Calculated properties

| Crystal | Space group | Functional | Electronic density of states near the Fermi level (within about 0.4 eV) [states/eV per atom] |
|---|---|---|---|
| ScZrRh<sub>2</sub> | P4/mmm | GGA-PBEsol | 0.745 |